[r²SCAN] Ir3HfMg2 (Cmmm): imaginary part of the interband dielectric function at 3 eV = 10, imaginary part of the interband dielectric function at 5 eV = 12
[r²SCAN] Zn2Pt9Pd (P4/mmm): imaginary part of the interband dielectric function at 0.5 eV = 150, imaginary part of the interband dielectric function at 0.75 eV = 101, imaginary part of the interband dielectric function at 1 eV = 71, imaginary part of the interband dielectric function at 1.25 eV = 47, imaginary part of the interband dielectric function at 1.5 eV = 34, imaginary part of the interband dielectric function at 2 eV = 22
[r²SCAN] BaPt4Ga4 (P42/nmc): imaginary part of the interband dielectric function at 0.5 eV = 83, imaginary part of the interband dielectric function at 0.75 eV = 60, imaginary part of the interband dielectric function at 1 eV = 48, imaginary part of the interband dielectric function at 1.25 eV = 41, imaginary part of the interband dielectric function at 1.5 eV = 26, imaginary part of the interband dielectric function at 2 eV = 18
[r²SCAN] MoNbTa2 (P4/mmm): imaginary part of the interband dielectric function at 3 eV = 20, imaginary part of the interband dielectric function at 5 eV = 20
[r²SCAN] Au2Pd5Fe (I4/mmm): imaginary part of the interband dielectric function at 0.5 eV = 98, imaginary part of the interband dielectric function at 0.75 eV = 64, imaginary part of the interband dielectric function at 1 eV = 45, imaginary part of the interband dielectric function at 1.25 eV = 34, imaginary part of the interband dielectric function at 1.5 eV = 25, imaginary part of the interband dielectric function at 2 eV = 18
[r2SCAN+rVV10] PtLa2Se (P63/mmc): imaginary part of the interband dielectric function at 0.5 eV = 81, imaginary part of the interband dielectric function at 0.75 eV = 28, imaginary part of the interband dielectric function at 1 eV = 14, imaginary part of the interband dielectric function at 1.25 eV = 12, imaginary part of the interband dielectric function at 1.5 eV = 11, imaginary part of the interband dielectric function at 2 eV = 6.1
[r²SCAN] In2ZnPt9 (P4/mmm): imaginary part of the interband dielectric function at 3 eV = 14, imaginary part of the interband dielectric function at 5 eV = 6.8
[r²SCAN] AlIn3Sc4 (P4/mmm): imaginary part of the interband dielectric function at 3 eV = 15, imaginary part of the interband dielectric function at 5 eV = 11
[r²SCAN] In3Mg3Ba (Pmmn): imaginary part of the interband dielectric function at 3 eV = 11, imaginary part of the interband dielectric function at 5 eV = 3.0
[r²SCAN] Sc3HfZr4 (Pmm2): imaginary part of the interband dielectric function at 0.5 eV = 62, imaginary part of the interband dielectric function at 0.75 eV = 38, imaginary part of the interband dielectric function at 1 eV = 28, imaginary part of the interband dielectric function at 1.25 eV = 23, imaginary part of the interband dielectric function at 1.5 eV = 24, imaginary part of the interband dielectric function at 2 eV = 23
[r²SCAN] Ru2GaB (Cmcm): imaginary part of the interband dielectric function at 0.5 eV = 22, imaginary part of the interband dielectric function at 0.75 eV = 12, imaginary part of the interband dielectric function at 1 eV = 13, imaginary part of the interband dielectric function at 1.25 eV = 15, imaginary part of the interband dielectric function at 1.5 eV = 18, imaginary part of the interband dielectric function at 2 eV = 25
[r²SCAN] GaRhSr (P4/nmm): imaginary part of the interband dielectric function at 3 eV = 9.4, imaginary part of the interband dielectric function at 5 eV = 4.6
[r²SCAN] TmRh3C (Pm-3m): imaginary part of the interband dielectric function at 0.5 eV = 20, imaginary part of the interband dielectric function at 0.75 eV = 22, imaginary part of the interband dielectric function at 1 eV = 26, imaginary part of the interband dielectric function at 1.25 eV = 32, imaginary part of the interband dielectric function at 1.5 eV = 22, imaginary part of the interband dielectric function at 2 eV = 21
[r²SCAN] Al2RuCo (P4/mmm): imaginary part of the interband dielectric function at 0.5 eV = 46, imaginary part of the interband dielectric function at 0.75 eV = 29, imaginary part of the interband dielectric function at 1 eV = 26, imaginary part of the interband dielectric function at 1.25 eV = 24, imaginary part of the interband dielectric function at 1.5 eV = 16, imaginary part of the interband dielectric function at 2 eV = 12
[r²SCAN] Sn4Cu2Ni (C2/m): imaginary part of the interband dielectric function at 0.5 eV = 68, imaginary part of the interband dielectric function at 0.75 eV = 55, imaginary part of the interband dielectric function at 1 eV = 49, imaginary part of the interband dielectric function at 1.25 eV = 44, imaginary part of the interband dielectric function at 1.5 eV = 41, imaginary part of the interband dielectric function at 2 eV = 27
[r²SCAN] La3Zn2In (Cmmm): imaginary part of the interband dielectric function at 0.5 eV = 41, imaginary part of the interband dielectric function at 0.75 eV = 28, imaginary part of the interband dielectric function at 1 eV = 39, imaginary part of the interband dielectric function at 1.25 eV = 35, imaginary part of the interband dielectric function at 1.5 eV = 29, imaginary part of the interband dielectric function at 2 eV = 21